First-principles data

- Mo7 N8 Ta1 (space group P3m1): revPBE density of states within about 0.4 eV of the Fermi level 0.455 states/eV per atom
- O2 Zr1 (space group P4₂/nmc), (100) facet, 3.6 Å film: DFT (PBEsol) electron affinity 2.61 eV [measured: O2 Zr1 (phase not stated): electron affinity = 2.5 eV]
- In1 Li3 (space group Fm3̄m): DFT (PBE) density of states within about 0.2 eV of the Fermi level 0.405 states/eV per atom, mean Fermi velocity 8.374 10⁵ m/s
- Ge1 O6 Ti2 (space group C2): DFT (PBEsol) calculated band gap 3.81 eV
- LaZrBr2 (space group R3m), sheet, 1 layer: PBE+D3(BJ) formation energy -1.04 eV/atom
- Ge1 Nb2 S1 (space group Imm2), (010) facet, 3.5 Å film: DFT (PBEsol) surface energy 2.10 J/m2
- rock-salt TiC (space group Fm-3m), (001) surface, 12.9 Å film: SCAN (remark: doubtful: it includes the strain energy of another functional's geometry) surface energy 1.78 J/m2 [measured: TiC (Fm-3m): mean surface energy = 1.19 J/m² (polycrystal)]
- Br1 Cl1 Ti1 (space group P4/nmm), (100) facet, 6.9 Å film: DFT (PBEsol) electron affinity 3.72 eV
- Nb2 Pd1 S5 Se1, free-standing 2D crystal: DFT (PBEsol) (remark: doubtful) work function 5.45 eV
- AgInSTe (space group R3m): SevenNet-l3i5 (machine-learned potential) lowest optical phonon at the zone centre (negative if imaginary) 51.34 cm⁻¹
- Al3 As1 In5 P1 Sb6 (space group Pm): DFT (PBEsol) volume 30.3 Å³/atom
- S3 Sb2 (space group Pnma): DFT (LDA) calculated smallest direct gap 0.995 eV [measured: smallest direct gap = 1.72 eV (single crystal, optical absorption)]
- I4 La1 O4 Y3 (space group I4mm): PBE+D3(BJ) mean electronic relative permittivity 4.948, long-wavelength refractive index (mean over directions) 2.224, birefringence (extraordinary less ordinary index) -0.172
- Hf1 O8 Ti1 W2 (space group Pmmm): DFT (PBE) formation energy -2.57 eV/atom
- Ba1 Mo1 O8 Sr2 Ti1 (space group R3m): PET-MAD-S 1.6 (machine-learned potential) (remark: doubtful: the cell and its end members may not have kept one structure) energy of mixing from Ba3TiMoO8 and Sr3TiMoO8 in the R3m structure 10.16 meV/atom
- Fe2 Ni3 (space group Immm): EAM (force field) volume 11.2 Å³/atom